DFT results

With ωB97X-D3(BJ), we obtain for the TS for the abstraction Ta(CH3)3Cl2 + GeH3 → Ta(CH3)3Cl + GeH3Cl in the gas phase (S = 1/2 pathway) (remark: a structure keeps a stray imaginary mode) a r(Ta–Cl) for the bond being broken of 2.63 Å, a Mayer bond order for the Ta-Cl bond being cleaved of 0.39, a forming Ge–Cl bond length of 2.23 Å and a forming-bond Ge-Cl Mayer BO of 0.79.
With ωB97X-D3(BJ), we obtain for the transition state of the gas-phase protolysis Ta(CH3)3Cl2 + HCOOH → Ta(HCOO)(CH3)3Cl + HCl (singlet path) a r(Ta–Cl) for the bond being broken of 2.90 Å, a Mayer bond order for the Ta-Cl bond being cleaved of 0.36, a r(H–O) for the bond being broken of 1.39 Å, a Mayer bond order for the H-O bond being cleaved of 0.25, a forming Ta–O bond length of 2.06 Å and a forming-bond Ta-O Mayer BO of 0.69.